Simulation summary

With r2SCAN+rVV10, we obtain for the (1110) surface of Mg3Hg2Se5 in I-4m2 (ending in Mg3Hg2Se5 over Mg3Hg2Se5) a surface energy of 0.5 J/m².
With r2SCAN+rVV10 with HSE06 band edges, we obtain for Ba at the Rb position in Rb3Ac2BiS6 in C2/m (4g position, fractional coordinates 0, 0.33, 0, growth environment where the defect forms most readily) (remark: further charges may be stable) a formation energy with Fermi level in mid gap of 0.43 eV.